Simulation summary

LDA gives AlPtZr [P-62m, No. 189] a density of states N(E) averaged over approximately EF ± 0.2 eV of 0.452 states/eV per atom.

MS1 predicts that CdZn3SSe3 [R3m, No. 160] (remark: doubtful) has a density of states N(E) averaged over approximately EF ± 0.2 eV of 0.249 states/eV per atom.

PBEsol predicts that AlZn2Y [Amm2, No. 38] has a density of states N(E) averaged over approximately EF ± 0.2 eV of 0.347 states/eV per atom, a Hill-averaged shear modulus GH of 55.66 GPa, a VRH-averaged elastic modulus E of 136.5 GPa, a Poisson's ratio νH in the Hill approximation of 0.226, a vL (polycrystal) of 5.261 km/s and a transverse acoustic velocity vT in polycrystalline form of 3.131 km/s.

rVV10 gives InPbTe [R-3m] (on the lattice of InGeTe) a density of states N(E) averaged over approximately EF ± 0.2 eV of 0.211 states/eV per atom.

HISS gives Ti3Zn2Ga [P4/mmm] (+1.5% biaxial strain in the (001) plane, other dimensions held) a density of states N(E) averaged over approximately EF ± 0.2 eV of 0.611 states/eV per atom, an elastic strain energy of 6.078 meV atom⁻¹ and an average in-plane stress (tensile positive) of 3.886 GPa.

PBEsol gives Cu2Ba4Sb3P [Cm, No. 8] a density of states N(E) averaged over approximately EF ± 0.2 eV of 0.510 states/eV per atom.

rVV10 gives ZnNb5 [P-62m, No. 189] (on the lattice of Zr5Zn) a density of states N(E) averaged over approximately EF ± 0.2 eV of 1.449 states/eV per atom.

MS-PBEl gives TiHfGe [I4/mmm, No. 139] a density of states N(E) averaged over approximately EF ± 0.2 eV of 0.857 states/eV per atom.